Computed values

formula, system, theory, remark, lower limit of log10 of the uptake rate on Cu(111) over that on crystalline HfO2 (150 °C), lower limit of log10 of the uptake rate on Cu(111) over that on crystalline HfO2 (250 °C), lower limit of log10 of the uptake rate on Cu(111) over that on crystalline HfO2 (350 °C), upper limit of log10 of the uptake rate on Cu(111) over that on crystalline HfO2 (150 °C), upper limit of log10 of the uptake rate on Cu(111) over that on crystalline HfO2 (250 °C), upper limit of log10 of the uptake rate on Cu(111) over that on crystalline HfO2 (350 °C)
"bare Cu(111) versus hydroxylated monoclinic HfO2(-111), with 2.3 terminal OH and 2.3 bridging OH per nm²", "initial uptake of HfCl4 with no inhibitor, under 10 Pa of precursor", transition-state theory on rev-vdW-DF2//r2SCAN+rVV10 (no better than guessing on published processes), "this method missed its lab check on sticking probabilities; first steps on ideal surfaces, not a film's selectivity; the limits are for a further step that takes 1 s or no time; this approach missed its lab check on selectivity; uptake on crystalline HfO2 may be too high", -8.8, -10.2, -11.1, 0.0, 0.0, -0.1